DFT results

When the (1 1 0) cubic GaRhTiV surface (F4̄3m, cubic) (6.5 Å thick film) is calculated with DFT (PBEsol), the work function is 4.52 eV. When the (112̄0) hexagonal AsGaHf₄N₂ surface (P6̄m2, hexagonal) (6.6 Å thick film) is calculated with DFT (PBEsol), the density of states within about 0.2 eV of the Fermi level is 0.541 states/eV per atom. When trigonal H₉Li₂MgNi₃ (P3̄m1, trigonal) is calculated with HSE06 hybrid DFT (remark: doubtful: it includes the strain energy of another functional's geometry), the energy of mixing from LiNiH3 and MgNiH3 in the Pm-3m structure is -20.18 meV/atom. When a neutral missing iron atom in ferropseudobrookite (FeO₅Ti₂) (48-atom host supercell) is calculated with LDA+U, the net spin moment of the cell is 22 μB and the largest spin moment on one atom is 3.954 μB.